Calculated properties

At the r2SCAN level, the (110) chalcopyrite lithium aluminum telluride surface (15.7 Å film) shows a γ_surf of 0.39 J m⁻².